[RPBE//rev-vdW-DF2] Cl adatom layer on IrAl(110) terminated by both Al and Ir atoms, slab area 1.02 × 10⁻¹⁴ cm² per cell (remark: not checked against measurements; the surface itself rearranges): ΔEf per adsorbate at 9.8 nm^-2 vs. Cl2(g), mean = -1.19 eV
[optB88-vdW//rev-vdW-DF2] SiCl-covered Mo/Si-terminated tetragonal MoSi2(110), slab area 1.25 × 10⁻¹⁴ cm² per cell (remark: not checked against measurements; at best metastable in rev-vdW-DF2): integral formation energy per adsorbate at 8.8 nm⁻² coverage, vs. SiH4(g), HCl(g) and H2(g) = -1.26 eV
[RPBE//rev-vdW-DF2] adlayer of EtCp on Ir(211), slab area 1.82 × 10⁻¹⁴ cm² per cell (remark: not checked against measurements): mean reaction energy per adsorbate for forming the adlayer from CH4(g) and H2(g), at 0.5 nm⁻² = 6.49 eV, mean reaction energy per adsorbate for forming the adlayer from CH4(g) and H2(g), at 1.1 nm⁻² = 6.55 eV, mean reaction energy per adsorbate for forming the adlayer from CH4(g) and H2(g), at 1.6 nm⁻² = 6.76 eV, mean reaction energy per adsorbate for forming the adlayer from CH4(g) and H2(g), at 2.2 nm⁻² = 6.87 eV, mean reaction energy per adsorbate for forming the adlayer from CH4(g) and H2(g), at 2.7 nm⁻² = 7.51 eV, mean reaction energy per adsorbate for forming the adlayer from CH4(g) and H2(g), at 3.3 nm⁻² = 7.99 eV
[optB88-vdW//rev-vdW-DF2] O adatom layer on RhAl(110) terminated by both Al and Rh atoms, slab area 1.01 × 10⁻¹⁴ cm² per cell (remark: not checked against measurements; the surface itself rearranges): ΔEf per adsorbate at 8.9 nm^-2 vs. O2(g), mean = -3.18 eV, ΔEf per adsorbate at 9.9 nm^-2 vs. O2(g), mean = -3.16 eV, ΔEf per adsorbate at 11.9 nm^-2 vs. O2(g), mean = -3.00 eV
[optB88-vdW//rev-vdW-DF2] Si-terminated IrSi(011) surface with adsorbed P atoms (lattice axes b < a < c), slab area 1.57 × 10⁻¹⁴ cm² per cell (remark: not checked against measurements): mean reaction energy per adsorbate for forming the adlayer from PH3(g) and H2(g), at 0.6 nm⁻² = -0.64 eV, mean reaction energy per adsorbate for forming the adlayer from PH3(g) and H2(g), at 5.1 nm⁻² = -0.85 eV, mean reaction energy per adsorbate for forming the adlayer from PH3(g) and H2(g), at 7.6 nm⁻² = -0.85 eV, mean reaction energy per adsorbate for forming the adlayer from PH3(g) and H2(g), at 10.2 nm⁻² = -0.85 eV, mean reaction energy per adsorbate for forming the adlayer from PH3(g) and H2(g), at 10.8 nm⁻² = -0.81 eV, mean reaction energy per adsorbate for forming the adlayer from PH3(g) and H2(g), at 15.3 nm⁻² = -0.58 eV
[optB88-vdW//rev-vdW-DF2] adlayer of CH3C on the Si termination of NiSi2(111), slab area 1.15 × 10⁻¹⁴ cm² per cell (remark: not checked against measurements; the surface itself rearranges): mean reaction energy per adsorbate for forming the adlayer from CH4(g) and H2(g), at 4.3 nm⁻² = 2.29 eV, mean reaction energy per adsorbate for forming the adlayer from CH4(g) and H2(g), at 5.2 nm⁻² = 2.25 eV, mean reaction energy per adsorbate for forming the adlayer from CH4(g) and H2(g), at 6.1 nm⁻² = 2.23 eV, mean reaction energy per adsorbate for forming the adlayer from CH4(g) and H2(g), at 6.9 nm⁻² = 2.28 eV, mean reaction energy per adsorbate for forming the adlayer from CH4(g) and H2(g), at 7.8 nm⁻² = 2.35 eV, mean reaction energy per adsorbate for forming the adlayer from CH4(g) and H2(g), at 8.7 nm⁻² = 2.49 eV
[optB88-vdW//rev-vdW-DF2] Cl-covered Mo(110) surface (atomic Cl adlayer), slab area 1.12 × 10⁻¹⁴ cm² per cell: ΔEf per adsorbate at 0.9 nm^-2 vs. Cl2(g), mean = -3.01 eV, ΔEf per adsorbate at 3.6 nm^-2 vs. Cl2(g), mean = -3.05 eV, ΔEf per adsorbate at 5.3 nm^-2 vs. Cl2(g), mean = -3.01 eV, ΔEf per adsorbate at 7.1 nm^-2 vs. Cl2(g), mean = -2.91 eV, ΔEf per adsorbate at 8.0 nm^-2 vs. Cl2(g), mean = -2.82 eV, ΔEf per adsorbate at 8.9 nm^-2 vs. Cl2(g), mean = -2.73 eV
[r²SCAN+rVV10//rev-vdW-DF2] Al(CH3) on Al-terminated theta-CuAl2(001), slab area 1.46 × 10⁻¹⁴ cm² per cell (remark: not checked against measurements; the surface itself rearranges; lies above a mixture of thinner and denser layers in rev-vdW-DF2): mean energy of formation per adsorbate from Al(s), CH4(g) and H2(g) at 2.7 per nm² = 0.33 eV, mean energy of formation per adsorbate from Al(s), CH4(g) and H2(g) at 4.1 per nm² = 0.22 eV
[rev-vdW-DF2] an adlayer of MeCp on Sc/Si-terminated ScSi(010) (axes c < a < b), 1.6 nm² cell (remark: not checked against measurements): mean reaction energy per adsorbate for forming the adlayer from CH4(g) and H2(g), at 0.6 nm⁻² = 4.27 eV, mean reaction energy per adsorbate for forming the adlayer from CH4(g) and H2(g), at 1.3 nm⁻² = 4.26 eV, mean reaction energy per adsorbate for forming the adlayer from CH4(g) and H2(g), at 1.9 nm⁻² = 4.31 eV, mean reaction energy per adsorbate for forming the adlayer from CH4(g) and H2(g), at 2.5 nm⁻² = 4.40 eV, mean reaction energy per adsorbate for forming the adlayer from CH4(g) and H2(g), at 3.1 nm⁻² = 4.74 eV, mean reaction energy per adsorbate for forming the adlayer from CH4(g) and H2(g), at 4.4 nm⁻² = 5.29 eV
[RPBE//rev-vdW-DF2] overlayer of SiF on Si-terminated C54-phase TiSi2(111), slab area 1.36 × 10⁻¹⁴ cm² per cell (remark: not checked against measurements; the surface itself rearranges): integral formation energy per adsorbate at 11.7 nm⁻² coverage, vs. HF(g), SiH4(g) and H2(g) = -0.74 eV
[RPBE//rev-vdW-DF2] F-covered Rh(111) surface (atomic F adlayer), slab area 1.01 × 10⁻¹⁴ cm² per cell: ΔEf per adsorbate at 13.9 nm^-2 vs. F2(g), mean = -1.79 eV, ΔEf per adsorbate at 15.9 nm^-2 vs. F2(g), mean = -1.61 eV
[r²SCAN+rVV10//rev-vdW-DF2] F/CoSi2(111) adlayer system with atomic F on the Si termination, slab area 1.12 × 10⁻¹⁴ cm² per cell (remark: not checked against measurements; the surface itself rearranges; the thin slab's top layer has slid): ΔEf per adsorbate at 8.1 nm^-2 vs. F2(g), mean = -4.28 eV
[r²SCAN+rVV10//rev-vdW-DF2] adlayer of CHC on the Si termination of TaSi2(10-12), slab area 1.53 × 10⁻¹⁴ cm² per cell (remark: not checked against measurements; the surface itself rearranges; lies above a mixture of thinner and denser layers in rev-vdW-DF2): mean reaction energy per adsorbate for forming the adlayer from CH4(g) and H2(g), at 7.9 nm⁻² = 3.31 eV, mean reaction energy per adsorbate for forming the adlayer from CH4(g) and H2(g), at 9.8 nm⁻² = 3.55 eV, mean reaction energy per adsorbate for forming the adlayer from CH4(g) and H2(g), at 10.5 nm⁻² = 3.66 eV
[optB88-vdW//rev-vdW-DF2] adlayer of TaCp on Al-terminated Al3Ta(110), slab area 1.86 × 10⁻¹⁴ cm² per cell (remark: not checked against measurements; at best metastable in rev-vdW-DF2; a forced packing, past saturation): mean energy of formation per adsorbate from Ta(s), CH4(g) and H2(g) at 4.8 per nm² = 5.76 eV
[RPBE//rev-vdW-DF2] N,N'-dimethylacetamidinate adlayer on the (111) surface of nickel, 0.85 nm² cell, Me-amd: N,N'-dimethylacetamidinate (remark: not checked against measurements): integral formation energy per adsorbate at 1.2 nm⁻² coverage, vs. CH4(g), NH3(g) and H2(g) = 5.42 eV, integral formation energy per adsorbate at 2.4 nm⁻² coverage, vs. CH4(g), NH3(g) and H2(g) = 5.61 eV, integral formation energy per adsorbate at 3.5 nm⁻² coverage, vs. CH4(g), NH3(g) and H2(g) = 6.19 eV
[rev-vdW-DF2] adlayer of acac on Al-terminated RuAl(100), 1.07 nm² cell, acac: acetylacetonate (remark: not checked against measurements; a forced packing, past saturation): integral formation energy per adsorbate at 5.6 nm⁻² coverage, vs. CH4(g), H2O(g) and H2(g) = 4.24 eV
[rev-vdW-DF2] tungsten adatom layer on the silicon-terminated (112) surface of the tetragonal polymorph of WSi2, slab area 1.24 × 10⁻¹⁴ cm² per cell (remark: not checked against measurements; at best metastable in rev-vdW-DF2): average formation energy per adsorbate with respect to solid W, 18.5 adsorbates/nm² = 0.88 eV
[optB88-vdW//rev-vdW-DF2] F adatom layer on NiSi(111) terminated by both Ni and Si atoms, slab area 1.16 × 10⁻¹⁴ cm² per cell (remark: not checked against measurements; the surface itself rearranges; at best metastable in rev-vdW-DF2; may be far too high, as forms that rebuild the surface were set aside): ΔEf per adsorbate at 14.7 nm^-2 vs. F2(g), mean = -3.67 eV
[RPBE//rev-vdW-DF2] layer of adsorbed acetylacetonate ligands on the Al/Sc-terminated Al3Sc(111) surface, 2.03 nm² cell, acac: acetylacetonate (remark: not checked against measurements): integral formation energy per adsorbate at 0.5 nm⁻² coverage, vs. CH4(g), H2O(g) and H2(g) = 4.99 eV, integral formation energy per adsorbate at 1.0 nm⁻² coverage, vs. CH4(g), H2O(g) and H2(g) = 5.36 eV, integral formation energy per adsorbate at 1.5 nm⁻² coverage, vs. CH4(g), H2O(g) and H2(g) = 5.41 eV, integral formation energy per adsorbate at 2.0 nm⁻² coverage, vs. CH4(g), H2O(g) and H2(g) = 5.34 eV, integral formation energy per adsorbate at 2.5 nm⁻² coverage, vs. CH4(g), H2O(g) and H2(g) = 5.57 eV, integral formation energy per adsorbate at 3.0 nm⁻² coverage, vs. CH4(g), H2O(g) and H2(g) = 5.59 eV
[rev-vdW-DF2] C2H5-covered Co(0001), slab area 0.85 × 10⁻¹⁴ cm² per cell (remark: not checked against measurements; a forced packing, past saturation): mean reaction energy per adsorbate for forming the adlayer from CH4(g) and H2(g), at 10.6 nm⁻² = 2.22 eV
[r²SCAN+rVV10//rev-vdW-DF2] H-covered Ru(0001) surface (atomic H adlayer), slab area 1.02 × 10⁻¹⁴ cm² per cell: ΔEf per adsorbate at 1.0 nm^-2 vs. H2(g), mean = -0.73 eV, ΔEf per adsorbate at 3.9 nm^-2 vs. H2(g), mean = -0.73 eV, ΔEf per adsorbate at 7.9 nm^-2 vs. H2(g), mean = -0.69 eV, ΔEf per adsorbate at 9.8 nm^-2 vs. H2(g), mean = -0.69 eV, ΔEf per adsorbate at 11.8 nm^-2 vs. H2(g), mean = -0.68 eV, ΔEf per adsorbate at 13.8 nm^-2 vs. H2(g), mean = -0.67 eV
[RPBE//rev-vdW-DF2] (0001) facet of Ti5Si3, Si/Ti-terminated, with adsorbed CH, slab area 1.44 × 10⁻¹⁴ cm² per cell (remark: not checked against measurements; the surface itself rearranges; its magnetic state may differ from rev-vdW-DF2's; the program warned about an electronic state): mean reaction energy per adsorbate for forming the adlayer from CH4(g) and H2(g), at 9.7 nm⁻² = 1.69 eV
[RPBE//rev-vdW-DF2] layer of adsorbed O atoms on Si-terminated ZrSi2(021) (c < a < b setting), slab area 0.92 × 10⁻¹⁴ cm² per cell (remark: not checked against measurements; the surface itself rearranges; may be far too high, as forms that rebuild the surface were set aside): ΔEf per adsorbate at 15.3 nm^-2 vs. O2(g), mean = -3.31 eV, ΔEf per adsorbate at 17.5 nm^-2 vs. O2(g), mean = -3.29 eV
[rev-vdW-DF2] F-covered W(110) surface (atomic F adlayer), slab area 1.14 × 10⁻¹⁴ cm² per cell (remark: may be far too high, as forms that rebuild the surface were set aside): ΔEf per adsorbate at 22.8 nm^-2 vs. F2(g), mean = -2.99 eV
[RPBE//rev-vdW-DF2] adlayer of tmm on Ru/Si-terminated CsCl-type RuSi(110), 0.97 nm² cell, tmm: trimethylenemethane (remark: not checked against measurements; the surface itself rearranges; a forced packing, past saturation): mean reaction energy per adsorbate for forming the adlayer from CH4(g) and H2(g), at 6.2 nm⁻² = 7.54 eV
[rev-vdW-DF2] adlayer of SiCl on Si-terminated PtSi(011) (axes b < a < c), slab area 1.58 × 10⁻¹⁴ cm² per cell (remark: not checked against measurements): integral formation energy per adsorbate at 0.6 nm⁻² coverage, vs. SiH4(g), HCl(g) and H2(g) = -1.25 eV, integral formation energy per adsorbate at 2.5 nm⁻² coverage, vs. SiH4(g), HCl(g) and H2(g) = -1.38 eV, integral formation energy per adsorbate at 3.8 nm⁻² coverage, vs. SiH4(g), HCl(g) and H2(g) = -1.35 eV, integral formation energy per adsorbate at 6.3 nm⁻² coverage, vs. SiH4(g), HCl(g) and H2(g) = -1.34 eV, integral formation energy per adsorbate at 8.2 nm⁻² coverage, vs. SiH4(g), HCl(g) and H2(g) = -1.26 eV, integral formation energy per adsorbate at 8.9 nm⁻² coverage, vs. SiH4(g), HCl(g) and H2(g) = -1.19 eV
[RPBE//rev-vdW-DF2] C/NiAl(100) adlayer system with atomic C on the Al termination, slab area 1.0 × 10⁻¹⁴ cm² per cell (remark: not checked against measurements; the surface itself rearranges; at best metastable in rev-vdW-DF2): mean reaction energy per adsorbate for forming the adlayer from CH4(g) and H2(g), at 10.0 nm⁻² = 2.32 eV
[rev-vdW-DF2] Nb/NbSi2(10-12) adlayer system with atomic Nb on the Si termination, slab area 1.53 × 10⁻¹⁴ cm² per cell (remark: not checked against measurements; the surface itself rearranges; lies above a mixture of thinner and denser layers in rev-vdW-DF2): average formation energy per adsorbate with respect to solid Nb, 2.6 adsorbates/nm² = 0.26 eV
[optB88-vdW//rev-vdW-DF2] P/β-Mo2N(001) (atomic adlayer, Mo/N-terminated substrate), slab area 1.08 × 10⁻¹⁴ cm² per cell (remark: not checked against measurements): mean reaction energy per adsorbate for forming the adlayer from PH3(g) and H2(g), at 0.9 nm⁻² = -2.43 eV, mean reaction energy per adsorbate for forming the adlayer from PH3(g) and H2(g), at 3.7 nm⁻² = -2.21 eV, mean reaction energy per adsorbate for forming the adlayer from PH3(g) and H2(g), at 5.6 nm⁻² = -1.96 eV, mean reaction energy per adsorbate for forming the adlayer from PH3(g) and H2(g), at 9.3 nm⁻² = -1.28 eV, mean reaction energy per adsorbate for forming the adlayer from PH3(g) and H2(g), at 13.0 nm⁻² = -0.91 eV, mean reaction energy per adsorbate for forming the adlayer from PH3(g) and H2(g), at 16.7 nm⁻² = -0.67 eV
[RPBE//rev-vdW-DF2] an adlayer of CN on Si-terminated HfSi(210) (axes b < c < a), 1.07 nm² cell (remark: not checked against measurements; at best metastable in rev-vdW-DF2; lies above a mixture of thinner and denser layers in rev-vdW-DF2): integral formation energy per adsorbate at 8.4 nm⁻² coverage, vs. CH4(g), NH3(g) and H2(g) = 3.14 eV
[optB88-vdW//rev-vdW-DF2] (100) facet of CoSi, Co/Si-terminated, with adsorbed CN, slab area 1.17 × 10⁻¹⁴ cm² per cell (remark: not checked against measurements; at best metastable in rev-vdW-DF2; a forced packing, past saturation): integral formation energy per adsorbate at 13.7 nm⁻² coverage, vs. CH4(g), NH3(g) and H2(g) = 3.39 eV